At the HSE06 level, the complex formed by substitutional N and substitutional Se in diamond cubic silicon (charge 0, spin 1/2, about C3v symmetry, nucleus: Si with 4 Si at 2.36 Å, 4.45 Å from the atom with the most spin, mean of 3 alike) (remark: the cell is far too small for this state; sensitive to the k-mesh; the isotropic part lacks core polarization) shows a ²⁹Si A-tensor principal component of least magnitude of -14.7 MHz, a ²⁹Si hyperfine parameter A2 (principal values ordered by magnitude) of -14.9 MHz and a largest-magnitude principal component of A(²⁹Si) of -14.9 MHz.

According to HSE06, P on Ge's site next to P on Si's site in zinc-blende SiGe (F-43m) (an ordered alloy, charge +1, spin 1/2, about C3v symmetry, nucleus: Si with 4 Ge at 2.39 to 2.40 Å, 3.87 Å from the atom with the most spin, mean of 3 alike) (remark: rough, as it's sensitive to the k-mesh; the isotropic part lacks core polarization) has a ²⁹Si A-tensor principal component of least magnitude of -18.5 MHz, a ²⁹Si hyperfine parameter A2 (principal values ordered by magnitude) of -19.4 MHz and a largest-magnitude principal component of A(²⁹Si) of -24.0 MHz.

According to HSE06, the complex formed by P replacing Si and F at an interstitial site in 4H-silicon carbide (4H polytype, charge +1, spin 1/2, on the quasi-cubic site of Si, about C1 symmetry, nucleus: Si with 4 C at 1.86 to 1.90 Å, 1.9 Å from the atom with the most spin) (remark: this charge is never the stable one; the isotropic part lacks core polarization) has a ²⁹Si A-tensor principal component of least magnitude of 12.6 MHz, a ²⁹Si hyperfine parameter A2 (principal values ordered by magnitude) of 12.9 MHz and a largest-magnitude principal component of A(²⁹Si) of 14.9 MHz.

At the HSE06 level, the complex formed by Si replacing Hf and a vacant O site in HfO2 (hafnium oxide) (Pca21) (charge +1, spin 1/2, on the O site with 4 Hf at a mean 2.18 Å, about C1 symmetry, nucleus: Si with 5 O at 1.74 to 1.86 Å, part of the defect, 3.77 Å from the atom with the most spin) (remark: the electron may be partly the host's own; the isotropic part lacks core polarization) shows a ²⁹Si A-tensor principal component of least magnitude of -6.43 MHz, a ²⁹Si hyperfine parameter A2 (principal values ordered by magnitude) of -6.50 MHz and a largest-magnitude principal component of A(²⁹Si) of -7.62 MHz.

According to HSE06, Si on Ga's site next to a vacancy of Ga in zinc-blende GaP (F-43m) (charge -1, spin 1/2, about C1 symmetry, nucleus: Si with 4 P at 2.22 to 2.30 Å, part of the defect, 4.54 Å from the atom with the most spin) (remark: the isotropic part lacks core polarization) has a ²⁹Si A-tensor principal component of least magnitude of 1.81 MHz, a ²⁹Si hyperfine parameter A2 (principal values ordered by magnitude) of 2.21 MHz and a largest-magnitude principal component of A(²⁹Si) of 2.48 MHz.

According to HSE06, the complex formed by N replacing O and S replacing O in α-quartz silica (P3221) (charge 0, spin 1/2, about C1 symmetry, nucleus: Si with 2 O at 1.61 to 1.62 Å, 1 N at 1.68 Å and 1 S at 2.09 Å, 1.68 Å from the atom with the most spin) (remark: the isotropic part lacks core polarization) has a ²⁹Si A-tensor principal component of least magnitude of 34.2 MHz, a ²⁹Si hyperfine parameter A2 (principal values ordered by magnitude) of 36.4 MHz and a largest-magnitude principal component of A(²⁹Si) of 37.7 MHz.

At the HSE06 level, F on O's site in ZrSiO4 (I41/amd) (charge 0, spin 1/2, about Cs symmetry, nucleus: Si with 4 O at 1.62 to 1.63 Å, 3.54 Å from the atom with the most spin) (remark: this charge is never the stable one; the isotropic part lacks core polarization) shows a ²⁹Si A-tensor principal component of least magnitude of -9.94 MHz, a ²⁹Si hyperfine parameter A2 (principal values ordered by magnitude) of -10.0 MHz and a largest-magnitude principal component of A(²⁹Si) of -12.1 MHz.

At the HSE06 level, the complex formed by a Si-on-Hf antisite defect and a Si-on-Hf antisite defect in hafnon (hafnium silicate) (charge +1, spin 1/2, about C1 symmetry, nucleus: Si with 4 O at 1.61 to 1.70 Å, 1.7 Å from the atom with the most spin) (remark: the isotropic part lacks core polarization) shows a ²⁹Si A-tensor principal component of least magnitude of 30.8 MHz, a ²⁹Si hyperfine parameter A2 (principal values ordered by magnitude) of 33.5 MHz and a largest-magnitude principal component of A(²⁹Si) of 34.3 MHz.

According to HSE06, the complex formed by Hf replacing Si and Hf replacing Si in beta-silicon nitride (charge -1, spin 1/2, about C1 symmetry, nucleus: Si with 4 N at 1.66 to 1.74 Å, 3.06 Å from the atom with the most spin) (remark: the isotropic part lacks core polarization) has a ²⁹Si A-tensor principal component of least magnitude of -42.7 MHz, a ²⁹Si hyperfine parameter A2 (principal values ordered by magnitude) of -42.8 MHz and a largest-magnitude principal component of A(²⁹Si) of -49.7 MHz.

According to HSE06, Si on Y's site next to Si on Y's site in cubic Y2O3 (Ia-3) (charge +1, spin 1/2, on the Y site with 6 O at a mean 2.28 Å and the Y site with 6 O at a mean 2.28 Å, about C1 symmetry, nucleus: Si with 4 O at 1.65 to 1.70 Å, part of the defect, 3.63 Å from the atom with the most spin) (remark: this charge is never the stable one; the isotropic part lacks core polarization) has a ²⁹Si A-tensor principal component of least magnitude of -1.62 MHz, a ²⁹Si hyperfine parameter A2 (principal values ordered by magnitude) of -1.71 MHz and a largest-magnitude principal component of A(²⁹Si) of -2.15 MHz.

At the HSE06 level, Bi replacing Si in Si2N2O (disilicon dinitride oxide) (Cmc21) (charge 0, spin 1/2, about C1 symmetry, nucleus: Si with 1 O at 1.63 Å and 3 N at 1.72 to 1.73 Å, 1.63 Å from the atom with the most spin) (remark: the isotropic part lacks core polarization) shows a ²⁹Si A-tensor principal component of least magnitude of 13.6 MHz, a ²⁹Si hyperfine parameter A2 (principal values ordered by magnitude) of 16.4 MHz and a largest-magnitude principal component of A(²⁹Si) of 16.5 MHz.